First-principles data

[r²SCAN] Fe7Cu4Si3 in No. 65: formation energy from the elements = -0.14 eV per atom